Relaxed structures from a DFT study of Na on Cd's site at the Te core of the 30° Shockley partial in CdTe (F-43m)

They can include metastable forms and reference structures, such as a clean host or a free molecule. Learned potentials proposed many of the starting structures, and made any amorphous part.

The defect in the dipole's cell (Cd287NaTe288, charge -1), relaxed in r2SCAN:
576
Lattice="24.8616 -22.7179 1.0841 23.4425 22.7179 -1.3517 0 0 18.5481" pbc="T T T"
Cd 33.187 11.887 -0.658
Cd 17.089 11.756 -0.558
Te 17.124 14.623 -0.554
Te 27.89 7.091 -0.456
Cd 22.482 7.996 -0.454
Cd 30.544 8.069 -0.526
Te 22.48 10.844 -0.49
Te 30.527 10.891 -0.546
Cd 25.154 11.801 -0.487
Te 25.176 14.641 -0.459
Cd 19.818 15.551 -0.473
Cd 27.856 15.617 -0.496
Cd 27.954 4.26 -0.362
Te 19.879 18.404 -0.389
Te 27.899 18.448 -0.408
Cd 22.578 19.368 -0.367
Te 30.879 -0.507 -0.135
Cd 17.463 0.324 -0.098
Cd 25.52 0.47 -0.142
Cd 33.486 0.519 -0.131
Te 20.359 -4.248 0.118
Cd 23.01 -3.307 0.052
Cd 31.1 -3.347 0.103
Te 36.62 -4.208 0.2
Te 17.778 -8.056 0.341
Cd 36.6 -7.097 0.318
Cd 15.073 -3.183 0.35
Cd 12.436 -7.032 0.635
Cd 39.33 -3.388 0.606
Te 9.756 -8.023 0.746
Te 12.42 -4.247 0.767
Cd 7.144 -3.268 0.872
Te 39.589 -0.508 0.912
Te 47.58 -0.504 0.86
Cd 44.938 0.464 0.92
Te 7.225 -0.44 0.996
Cd 4.595 0.498 1.095
Te 4.866 3.334 1.327
Cd 7.603 4.239 1.347
Cd 39.952 4.377 1.326
Te 7.656 7.103 1.439
Te 39.931 7.176 1.411
Na 13.326 0.186 1.582
Cd 37.232 0.76 1.57
Te 13.063 3.248 1.563
Te 37.25 3.513 1.64
Cd 10.373 7.984 1.552
Cd 34.538 8.136 1.631
Cd 13.069 11.784 1.635
Te 15.763 7.04 1.722
Te 34.536 10.942 1.651
Cd 15.714 4.154 1.76
Te 31.902 7.118 1.789
Cd 18.435 7.97 1.811
Te 18.445 10.834 1.767
Te 26.502 10.861 1.83
Cd 21.125 11.771 1.826
Cd 29.171 11.831 1.777
Te 21.156 14.622 1.847
Te 29.178 14.656 1.815
Te 21.258 3.296 1.925
Cd 31.934 4.299 1.869
Te 23.856 7.074 1.871
Cd 26.52 8.026 1.86
Cd 23.841 15.579 1.863
Te 23.894 18.421 1.948
Cd 26.584 19.402 1.919
Te 29.311 3.295 1.964
Cd 23.916 4.233 1.962
Te 26.88 -0.491 2.185
Te 34.869 -0.502 2.2
Cd 21.482 0.463 2.15
Cd 29.522 0.47 2.169
Te 18.853 -0.483 2.255
Cd 24.399 -18.446 2.442
Te 24.384 -4.256 2.374
Te 32.496 -4.263 2.436
Cd 18.988 -3.303 2.437
Cd 27.048 -3.325 2.366
Te 21.711 -19.426 2.516
Te 24.473 -15.61 2.527
Cd 27.163 -14.659 2.498
Te 27.179 -11.815 2.519
Cd 29.867 -10.887 2.535
Te 21.785 -8.029 2.538
Te 29.853 -8.035 2.488
Cd 24.453 -7.088 2.478
Cd 32.539 -7.127 2.544
Cd 35.185 -3.372 2.483
Cd 19.18 -14.624 2.625
Te 35.242 -11.856 2.616
Cd 21.826 -10.852 2.565
Te 16.364 -4.289 2.637
Te 19.154 -11.811 2.67
Te 37.945 -8.053 2.651
Cd 16.428 -7.083 2.655
Cd 40.644 -7.162 2.847
Cd 13.777 -10.845 2.853
Te 13.763 -8.043 2.926
Te 40.697 -4.292 2.924
Cd 43.414 -3.374 3.016
Cd 8.411 -7.078 3.069
Cd 11.097 -3.22 3.116
Te 8.426 -4.27 3.172
Te 43.588 -0.523 3.228
Cd 40.981 0.512 3.237
Te 3.254 -0.474 3.41
Te 11.073 -0.462 3.428
Cd 8.505 0.486 3.376
Cd 0.611 0.477 3.455
Te 41.181 3.314 3.628
Te 8.921 3.326 3.677
Cd 38.592 8.121 3.744
Cd 11.705 4.166 3.825
Te 11.687 7.052 3.895
Te 35.904 7.214 3.94
Cd 35.855 4.422 3.972
Cd 14.387 7.939 4.032
Te 14.404 10.826 3.967
Cd 33.18 11.874 3.979
Te 17.178 3.247 4.118
Te 19.807 7.05 4.142
Cd 30.539 8.062 4.11
Te 22.475 10.839 4.148
Te 30.519 10.884 4.091
Cd 17.087 11.754 4.082
Te 17.123 14.621 4.085
Cd 27.85 15.608 4.141
Te 33.286 3.322 4.195
Cd 19.834 4.191 4.226
Te 27.885 7.086 4.18
Cd 22.477 7.991 4.185
Cd 25.15 11.796 4.151
Te 25.171 14.635 4.179
Cd 19.816 15.55 4.167
Te 27.886 18.438 4.23
Te 25.3 3.296 4.291
Cd 27.948 4.255 4.274
Te 19.878 18.403 4.251
Cd 22.577 19.367 4.274
Te 14.845 -0.594 4.362
Te 22.868 -0.484 4.479
Te 30.878 -0.506 4.503
Cd 25.511 0.466 4.487
Cd 33.486 0.518 4.507
Cd 17.406 0.41 4.58
Cd 28.406 -18.445 4.732
Te 28.424 -4.263 4.695
Cd 23.015 -3.312 4.687
Cd 31.099 -3.346 4.739
Te 25.703 -19.406 4.756
Cd 20.428 -18.439 4.843
Te 28.49 -15.599 4.814
Cd 31.196 -14.678 4.843
Cd 23.156 -14.649 4.85
Cd 25.836 -10.873 4.837
Te 25.81 -8.034 4.798
Cd 28.486 -7.107 4.799
Te 20.366 -4.261 4.757
Te 36.62 -4.211 4.837
Te 20.474 -15.614 4.935
Te 23.156 -11.817 4.88
Te 31.214 -11.819 4.856
Cd 33.913 -10.915 4.935
Te 33.915 -8.042 4.871
Cd 20.431 -7.08 4.86
Cd 17.807 -10.859 4.993
Te 17.773 -8.05 4.974
Cd 36.599 -7.1 4.954
Cd 15.046 -3.275 5.006
Te 15.125 -11.791 5.161
Cd 39.33 -3.39 5.243
Cd 12.423 -7.089 5.263
Te 9.737 -8.037 5.381
Te 12.404 -4.299 5.382
Cd 7.135 -3.297 5.5
Te 39.591 -0.509 5.548
Te 47.578 -0.504 5.503
Cd 44.936 0.461 5.558
Te 7.159 -0.469 5.681
Cd 12.546 0.254 5.806
Cd 4.546 0.51 5.763
Te 4.863 3.339 5.969
Cd 7.604 4.248 5.994
Cd 39.953 4.378 5.963
Te 39.931 7.177 6.049
Te 7.652 7.108 6.089
Cd 37.235 0.76 6.206
Te 13.023 3.156 6.156
Cd 10.376 7.966 6.228
Te 37.251 3.514 6.277
Cd 34.537 8.134 6.269
Te 34.535 10.939 6.288
Cd 13.064 11.784 6.273
Cd 15.725 4.054 6.412
Te 15.733 6.963 6.361
Te 31.9 7.117 6.426
Cd 18.399 7.935 6.448
Te 18.431 10.805 6.404
Cd 29.174 11.834 6.415
Cd 31.932 4.298 6.506
Te 23.859 7.075 6.508
Cd 26.524 8.027 6.497
Te 26.505 10.862 6.468
Cd 21.111 11.755 6.464
Te 21.15 14.609 6.485
Te 29.184 14.66 6.451
Cd 23.835 15.571 6.502
Te 21.261 3.294 6.56
Te 29.308 3.295 6.6
Cd 23.92 4.234 6.598
Te 23.892 18.414 6.587
Cd 26.583 19.393 6.56
Te 26.874 -0.491 6.816
Te 34.872 -0.502 6.836
Cd 21.501 0.462 6.78
Cd 29.517 0.47 6.804
Te 18.871 -0.486 6.865
Te 24.385 -4.257 7.012
Cd 27.048 -3.324 7.003
Cd 24.396 -18.447 7.079
Cd 27.161 -14.659 7.133
Te 29.853 -8.035 7.122
Cd 24.454 -7.089 7.114
Te 32.496 -4.263 7.07
Cd 35.186 -3.373 7.119
Cd 18.994 -3.307 7.066
Te 21.709 -19.429 7.152
Te 24.472 -15.611 7.162
Te 27.178 -11.816 7.154
Cd 21.826 -10.855 7.203
Cd 29.865 -10.887 7.168
Te 21.786 -8.031 7.177
Cd 32.538 -7.126 7.176
Cd 19.179 -14.619 7.26
Te 35.242 -11.871 7.266
Te 19.151 -11.806 7.305
Te 37.943 -8.054 7.289
Cd 16.43 -7.103 7.299
Te 16.376 -4.306 7.292
Cd 13.776 -10.848 7.494
Cd 40.642 -7.163 7.485
Te 13.761 -8.046 7.568
Te 40.696 -4.293 7.562
Cd 8.417 -7.069 7.711
Cd 43.412 -3.374 7.655
Cd 11.105 -3.205 7.682
Te 8.438 -4.259 7.808
Te 43.587 -0.523 7.869
Cd 8.66 0.418 7.925
Cd 40.98 0.511 7.875
Te 3.235 -0.483 8.073
Cd 0.596 0.479 8.107
Te 11.252 -0.474 8.169
Te 8.924 3.282 8.31
Te 41.18 3.313 8.266
Cd 38.593 8.122 8.382
Cd 11.704 4.026 8.489
Te 11.704 6.951 8.535
Cd 35.855 4.423 8.609
Te 35.905 7.216 8.578
Te 14.399 10.81 8.599
Cd 33.184 11.879 8.616
Cd 14.378 7.925 8.66
Cd 30.541 8.066 8.747
Te 30.523 10.889 8.728
Cd 17.083 11.745 8.715
Te 17.12 14.613 8.721
Te 17.19 3.22 8.772
Te 33.287 3.323 8.831
Te 19.807 7.049 8.774
Te 27.887 7.089 8.818
Cd 22.479 7.992 8.82
Te 22.477 10.84 8.783
Cd 25.153 11.799 8.787
Te 25.178 14.639 8.815
Cd 19.813 15.546 8.803
Cd 27.858 15.614 8.777
Te 14.872 -0.58 8.922
Te 25.302 3.298 8.928
Cd 19.839 4.192 8.859
Cd 27.951 4.258 8.911
Te 19.877 18.4 8.888
Te 27.905 18.445 8.867
Cd 22.575 19.365 8.912
Te 22.869 -0.483 9.116
Te 30.882 -0.506 9.133
Cd 25.513 0.468 9.122
Cd 33.489 0.52 9.14
Cd 17.449 0.361 9.203
Te 28.427 -4.264 9.329
Cd 23.017 -3.312 9.325
Te 25.699 -19.405 9.395
Cd 28.401 -18.444 9.372
Te 25.813 -8.037 9.432
Cd 28.489 -7.108 9.434
Te 20.365 -4.256 9.394
Cd 31.101 -3.346 9.374
Cd 20.428 -18.444 9.478
Te 28.481 -15.597 9.454
Cd 23.157 -14.653 9.487
Cd 31.181 -14.668 9.482
Te 23.159 -11.821 9.515
Te 31.209 -11.811 9.494
Cd 25.837 -10.875 9.473
Te 33.912 -8.034 9.507
Cd 20.433 -7.076 9.497
Te 36.619 -4.211 9.475
Te 20.476 -15.618 9.566
Cd 17.809 -10.859 9.633
Cd 33.907 -10.903 9.567
Te 17.776 -8.048 9.621
Cd 36.599 -7.1 9.592
Cd 15.057 -3.253 9.641
Te 15.127 -11.79 9.801
Cd 12.428 -7.065 9.904
Cd 39.329 -3.389 9.881
Te 9.746 -8.03 10.019
Te 12.404 -4.274 9.993
Cd 7.151 -3.278 10.142
Te 39.588 -0.509 10.186
Te 47.572 -0.507 10.151
Cd 44.932 0.463 10.201
Te 7.242 -0.447 10.271
Cd 4.609 0.498 10.381
Te 4.869 3.334 10.602
Cd 7.601 4.248 10.613
Cd 39.952 4.377 10.601
Te 7.652 7.107 10.713
Te 39.93 7.175 10.687
Cd 37.232 0.759 10.843
Cd 10.375 7.97 10.818
Te 13.108 3.178 10.864
Te 37.25 3.513 10.914
Cd 34.54 8.141 10.906
Te 34.538 10.946 10.926
Cd 13.068 11.777 10.908
Te 15.757 7.02 10.999
Te 18.442 10.825 11.041
Cd 15.777 4.142 11.052
Cd 31.935 4.303 11.142
Te 23.859 7.078 11.144
Te 31.904 7.121 11.062
Cd 18.433 7.961 11.086
Cd 26.524 8.032 11.134
Te 26.508 10.867 11.104
Cd 21.122 11.768 11.1
Cd 29.178 11.84 11.052
Te 21.157 14.62 11.121
Te 29.191 14.667 11.089
Cd 23.843 15.578 11.138
Cd 13.522 0.291 11.176
Te 21.265 3.299 11.197
Te 29.313 3.298 11.236
Cd 23.925 4.236 11.236
Te 23.902 18.42 11.222
Cd 26.594 19.401 11.194
Te 26.89 -0.49 11.443
Cd 21.51 0.468 11.421
Cd 29.53 0.473 11.436
Te 18.881 -0.489 11.515
Te 34.868 -0.501 11.473
Te 24.392 -4.26 11.644
Cd 27.054 -3.324 11.638
Cd 24.395 -18.446 11.72
Cd 24.461 -7.092 11.748
Te 32.494 -4.26 11.709
Cd 19.01 -3.312 11.718
Te 21.708 -19.427 11.791
Te 24.468 -15.61 11.803
Cd 27.157 -14.656 11.775
Te 27.175 -11.813 11.794
Cd 21.83 -10.859 11.838
Cd 29.861 -10.883 11.808
Te 21.794 -8.035 11.807
Te 29.85 -8.032 11.762
Cd 32.535 -7.122 11.815
Cd 35.184 -3.371 11.756
Cd 19.182 -14.633 11.894
Te 35.242 -11.87 11.887
Te 19.159 -11.821 11.933
Te 37.944 -8.06 11.925
Cd 16.431 -7.087 11.943
Te 16.377 -4.285 11.93
Cd 13.78 -10.84 12.132
Cd 40.642 -7.166 12.121
Te 13.763 -8.036 12.205
Te 40.695 -4.295 12.198
Cd 8.425 -7.065 12.349
Cd 43.411 -3.377 12.291
Cd 11.142 -3.261 12.343
Te 8.453 -4.25 12.446
Te 43.582 -0.526 12.507
Cd 40.976 0.511 12.512
Cd 8.6 0.52 12.572
Te 3.27 -0.476 12.693
Te 11.207 -0.468 12.674
Cd 0.625 0.477 12.736
Te 8.947 3.343 12.94
Te 41.18 3.313 12.903
Cd 38.591 8.122 13.018
Cd 11.725 4.154 13.132
Cd 35.854 4.423 13.246
Te 11.699 7.036 13.157
Te 35.904 7.215 13.214
Te 14.406 10.822 13.24
Cd 14.397 7.938 13.316
Cd 33.188 11.89 13.254
Te 17.212 3.268 13.417
Te 19.816 7.064 13.418
Cd 30.546 8.072 13.383
Te 22.482 10.849 13.421
Te 30.528 10.895 13.365
Cd 17.089 11.753 13.356
Cd 25.158 11.805 13.425
Te 17.124 14.62 13.358
Cd 19.818 15.55 13.44
Cd 27.863 15.62 13.415
Te 33.286 3.323 13.469
Cd 19.875 4.21 13.511
Cd 27.957 4.264 13.547
Te 27.892 7.095 13.453
Cd 22.488 8.003 13.46
Te 25.182 14.644 13.452
Te 19.88 18.403 13.524
Te 27.912 18.451 13.502
Cd 22.579 19.367 13.546
Te 25.31 3.303 13.565
Te 14.923 -0.518 13.653
Te 22.912 -0.486 13.73
Te 30.877 -0.503 13.776
Cd 25.548 0.475 13.752
Cd 33.485 0.52 13.78
Cd 17.533 0.448 13.86
Te 25.707 -19.406 14.031
Cd 28.41 -18.446 14.009
Te 20.382 -4.268 14.031
Te 28.424 -4.26 13.97
Cd 23.028 -3.315 13.958
Cd 31.099 -3.343 14.013
Cd 20.427 -18.441 14.118
Te 28.486 -15.599 14.088
Cd 31.188 -14.673 14.117
Cd 23.154 -14.649 14.127
Te 31.21 -11.816 14.128
Cd 25.835 -10.871 14.114
Te 25.81 -8.032 14.074
Te 33.912 -8.037 14.14
Cd 20.444 -7.086 14.13
Cd 28.486 -7.105 14.075
Te 36.618 -4.21 14.11
Te 20.473 -15.616 14.209
Te 23.156 -11.817 14.157
Cd 33.908 -10.908 14.196
Te 17.795 -8.078 14.232
Cd 36.598 -7.099 14.225
Cd 17.814 -10.885 14.259
Cd 15.058 -3.262 14.286
Te 15.125 -11.789 14.438
Cd 12.441 -7.065 14.549
Cd 39.328 -3.389 14.517
Te 9.753 -8.018 14.66
Te 12.413 -4.266 14.66
Cd 7.162 -3.275 14.78
Te 39.587 -0.509 14.824
Te 47.579 -0.505 14.774
Cd 44.937 0.463 14.832
Te 7.266 -0.443 14.909
Cd 4.627 0.498 15.015
Cd 12.656 0.295 15.177
Te 4.879 3.335 15.237
Cd 39.952 4.377 15.237
Cd 7.613 4.247 15.273
Te 39.931 7.176 15.322
Te 7.655 7.109 15.352
Cd 37.231 0.76 15.481
Te 13.039 3.191 15.462
Cd 10.37 7.99 15.472
Cd 34.539 8.138 15.543
Cd 13.067 11.791 15.544
Te 37.25 3.514 15.551
Te 15.741 6.969 15.642
Te 34.536 10.944 15.562
Cd 15.755 4.059 15.726
Te 31.902 7.12 15.699
Cd 18.406 7.942 15.728
Te 18.436 10.812 15.679
Te 26.511 10.87 15.742
Cd 21.115 11.76 15.738
Cd 29.18 11.841 15.69
Te 29.19 14.667 15.728
Te 21.282 3.303 15.843
Cd 31.934 4.302 15.78
Te 23.868 7.086 15.782
Cd 26.532 8.036 15.772
Te 21.155 14.614 15.758
Cd 23.839 15.576 15.774
Cd 26.591 19.398 15.828
Te 29.311 3.298 15.874
Cd 23.936 4.246 15.875
Te 23.899 18.418 15.858
Cd 21.574 0.47 16.034
Te 18.962 -0.482 16.122
Te 26.879 -0.486 16.096
Te 34.868 -0.502 16.11
Cd 29.521 0.473 16.081
Te 24.387 -4.254 16.29
Te 32.495 -4.261 16.345
Cd 18.987 -3.303 16.329
Cd 27.05 -3.321 16.279
Te 21.711 -19.427 16.427
Cd 24.398 -18.446 16.354
Te 24.471 -15.61 16.438
Cd 27.16 -14.657 16.409
Te 27.177 -11.814 16.43
Cd 29.865 -10.885 16.444
Te 29.852 -8.034 16.398
Cd 24.454 -7.086 16.391
Cd 32.537 -7.125 16.45
Cd 35.185 -3.373 16.393
Cd 19.18 -14.624 16.537
Te 35.241 -11.853 16.526
Cd 21.826 -10.853 16.48
Te 21.788 -8.029 16.455
Cd 16.454 -7.121 16.547
Te 16.391 -4.339 16.544
Te 19.154 -11.812 16.58
Te 37.944 -8.048 16.56
Cd 13.774 -10.835 16.77
Te 13.77 -8.034 16.849
Cd 40.644 -7.16 16.757
Te 40.697 -4.29 16.834
Cd 43.413 -3.373 16.927
Cd 8.422 -7.062 16.991
Cd 11.125 -3.223 17.003
Te 8.445 -4.25 17.09
Te 43.586 -0.522 17.14
Cd 40.979 0.512 17.147
Cd 8.673 0.448 17.231
Te 3.262 -0.477 17.312
Te 11.262 -0.48 17.449
Cd 0.619 0.479 17.364
Te 41.181 3.314 17.539
Te 8.941 3.308 17.583
Cd 38.592 8.121 17.654
Cd 11.715 4.124 17.798
Te 11.696 7.028 17.788
Te 15.005 -0.653 17.86
Cd 35.854 4.423 17.883
Te 35.904 7.215 17.851
Cd 14.386 7.947 17.938
Te 14.404 10.83 17.871
Te 19.813 7.053 18.049
Te 17.197 3.21 18.068
Te 33.286 3.322 18.106
Cd 19.833 4.193 18.135
Te 25.307 3.3 18.206
Te 22.878 -0.477 18.404
Cd 28.41 -18.446 18.641
Te 28.425 -4.263 18.607
Te 25.707 -19.405 18.666
Te 28.488 -15.599 18.724
Cd 25.836 -10.872 18.75
Te 25.811 -8.034 18.711
Cd 28.487 -7.107 18.712
Cd 20.428 -18.441 18.754
Te 20.475 -15.615 18.846
Cd 23.156 -14.65 18.763
Cd 31.19 -14.671 18.755
Te 23.158 -11.818 18.793
Te 31.212 -11.814 18.766
Cd 33.909 -10.901 18.839
Te 33.913 -8.031 18.779
Cd 20.427 -7.066 18.772
Cd 17.81 -10.863 18.908
Te 15.127 -11.791 19.071
